DFT results

- α-cristobalite SiO2(101) surface with 4.9 single silanol groups per nm², surface O atom (bonded to H and Si, and to Ga of the adsorbate; donating an H bond to O; level with the adsorbate-free surface's top heavy atom) beside the adsorbed product of the step O-GaMe2* + O3 → O-GaMe(CH2-OOOH)* (earlier: GaMe3 binds at O-H and loses Me as CH4), coverage 0.61 per nm²: PBEsol ΔSCF on r2SCAN+rVV10 geometries (remark: its lab check passed, but had no case like this; the product may have lower forms) O 1s BE (vs. E_vac of the adsorbate-free surface, one-point calibration to experiment) 539.18 eV, XPS chemical shift of O 1s from the substrate component 1.24 eV
- gaseous Pb(OH)3, name: trihydroxolead: B2GP-PLYP-D3(BJ)//ωB97X-D3(BJ) (remark: not checked against measurements) VIE 9.47 eV, adiabatic ionization energy 8.71 eV, EA_vert 3.06 eV, EA (adiabatic) 3.73 eV, VDE of the anion 4.13 eV
- amorphous phase of In-Ga-Zn-O with 1:4:1 cation stoichiometry, Ga atom (bonded to 6 O; to 4 O without the defect; 2.44 Å from the defect) at interstitial H (charge -1; as a hydroxyl; nearest metals Ga at 2.4 Å, Ga at 2.4 Å, Ga at 2.5 Å, In at 2.7 Å and In at 2.9 Å): LAK on r2SCAN geometries (remark: such values missed their lab check; a learned potential made the glass; metals trap two of the electrons, and in HSE06 such forms are almost never as stable as charge +1; includes a lasting rearrangement of the glass) ⁷¹Ga quadrupolar coupling constant C_Q 20.4 MHz
- CH4 adsorbed on bare rutile-phase TiO2(110), coverage 0.87 per nm², intact: HSE06-D3//r2SCAN+rVV10 (remark: depends on the slab's thickness) adsorption energy (negative if bound) -0.33 eV
- tungsten disilicide [I4/mmm, No. 139], vacancy-mediated Ni diffusion, on W's site, paired with a vacancy of W: RPBE on r2SCAN geometries (remark: the same calculation in r2SCAN missed its lab check; may not be converged with the cell's size; an upper bound) activation energy for diffusion with a frozen-in vacancy concentration 6.05 eV
- N on O's site in amorphous In-Ga-Zn oxide (In:Ga:Zn = 5:1:3), at an O site originally bonded to Ga at 1.85 Å, Zn at 1.94 Å, Zn at 1.95 Å: DFT-r2SCAN (remark: a learned potential made the glass; not checked against measurements, and a related check on crystals missed; one site in one model) reaction energy for filling the oxygen vacancy with ½N2 (charge state 0 → -1, Fermi level at the CBM, negative if favorable) -0.36 eV, reaction energy for filling the oxygen vacancy with ½N2 (charge state +2 → -1, Fermi level at the CBM, negative if favorable) 0.16 eV
- a-In-Ga-O (cation ratio In:Ga = 1:5), In atom (bonded to 5 O; 3.82 Å from the defect) at an O vacancy (charge +2; the missing O was bonded to 3 Ga; nearest metals Ga at 1.7 Å, Ga at 2.1 Å, Ga at 2.2 Å, Ga at 2.4 Å and Ga at 3.2 Å): LAK on r2SCAN geometries (remark: such values missed their lab check, which had only other elements; a learned potential made the glass) ¹¹⁵In NMR quadrupolar coupling parameter C_Q -286 MHz
- acac detachment on Al/Ni-terminated NiAl(110) (Al(CH3CH(CH2)CH3)(acac) → Al(CH3CH(CH2)CH3) + acac, all species adsorbed), acac: acetylacetonate: harmonic transition-state theory on r2SCAN+rVV10//rev-vdW-DF2 (remark: the same calculation in rev-vdW-DF2 missed its lab check on barriers; DFT didn't follow the whole path) base-10 logarithm of the forward reaction rate constant in s⁻¹ at 200 °C 0.7, base-10 logarithm of the forward reaction rate constant in s⁻¹ at 300 °C 2.7, base-10 logarithm of the forward reaction rate constant in s⁻¹ at 400 °C 4.2, log₁₀(k_−1/s⁻¹), reverse step, per site with θ = 1 for each reacting adsorbate, T = 300 °C 10.1
- Mo-site Fe in free-standing 2H-MoSe2 single layer: DFT-HSE06 (remark: a hybrid suits the metal reservoir poorly; a lower bound, as the guest's own compounds aren't counted; not checked against measurements) formation energy in charge state 0, Mo-rich conditions, with Fe in equilibrium with bcc Fe 3.28 eV, formation energy in charge state 0, Se-rich conditions, with Fe in equilibrium with bcc Fe 0.97 eV
- a-In-Ga-O (cation ratio In:Ga = 1:2), O atom (bonded to 2 In and 2 Ga; 3.04 Å from the defect) at interstitial H (charge +1; as a hydroxyl; nearest metals Ga at 2.3 Å, In at 2.5 Å, Ga at 2.7 Å, Ga at 2.8 Å and In at 3.1 Å): DFT-r2SCAN (remark: not checked against measurements; a learned potential made the glass; without the cell's charged background, about 0.2 eV higher per unit of positive charge; with the core hole its sign may differ) initial-state O 1s core-level shift (CLS) from the mean O binding energy in the defect-free film -0.02 eV, initial-state O 1s core-level binding energy shift relative to the same atom in the defect-free structure 0.16 eV
- (2×1)-reconstructed Si(100) surface with each dimer capped by one OH and one H and all OH on the same side of the row, band of the umbrella of CH3 bonded to N (3 modes per cell) at the reacting site after the step O-H* + Hf(NEtMe)4 → O-Hf(NEtMe)3* + HNEtMe, 1.2 nm² cell: r2SCAN+rVV10 (remark: not checked against measurements; this method's intensities are noisy on Si and Ge, and weak ones by twofold or more; the product may have lower forms) integrated IR absorption intensity per cell, polarised along the surface normal 0.9 km/mol
- the gas-phase reaction [AlMe2(OAc)]2 → 2 AlMe2(OAc): CCSD(T)//PBE0-D3(BJ) (remark: not checked against measurements) enthalpy change of dissociation at 298 K 118.3 kJ mol⁻¹
- adsorbate-free CoSi2(111) cut to expose an intact Si-Co-Si sandwich layer, Si atom (bonded to 3 C and N) of intact adsorbed SiMe3(NMe2), coverage 0.91 per nm²: r2SCAN ΔSCF on r2SCAN+rVV10 geometries (remark: its lab check passed, but had no case like this) initial-state Si 2p3/2 chemical shift referenced to the substrate signal 0.10 eV
- bare GaP(110), reaction Zn (adatom) + Ga (top layer) → Zn (top layer) + Ga (adatom) (an adatom's exchange into the top layer), 1.25 nm² cell: transition-state theory on rev-vdW-DF2//r2SCAN+rVV10 (remark: not checked against measurements) log k (base 10, s⁻¹), 400 °C 3.4, log k (base 10, s⁻¹), 550 °C 5.1, log k (base 10, s⁻¹), 700 °C 6.3
- W substituting for Pt in free-standing monolayer 1T-PtSe2: r2SCAN+rVV10 favored charge state with the Fermi energy at the gap centre 0.00 e
- bulk GaF3 [R-3c], etch reaction GaF3(s) + 2 PMe3(g) → GaF3(PMe3)2(g): RPBE//r2SCAN+rVV10 (remark: only r2SCAN+rVV10 has a lab check's verdict) overall reaction energy, normalized per atom removed -0.60 eV